r2SCAN gives the random-alloy phase of (Y$_{x}$Sc$_{1-x}$)$_{2}$Si$_{2}$O$_{7}$ (x = 0.75) (C2/m, no. 12) a mixing enthalpy ΔH$_{mix}$ of 6.0 meV/atom, a regular-solution coefficient of the mixing energy of 0.175 eV per shared site, a density ρ of 3.87 g/cm^3 and a relative excess volume V^E/V$_{Vegard}$ of -0.1 %.
r²SCAN+rVV10 gives the random-alloy phase of GaSb$_{1-x}$As$_{x}$ (x = 0.622) (F-43m, no. 216) a mixing enthalpy ΔH$_{mix}$ of 24.6 meV/atom, a regular-solution coefficient of the mixing energy of 0.209 eV per shared site, a density ρ of 5.47 g/cm^3 and a relative excess volume V^E/V$_{Vegard}$ of 0.0 %.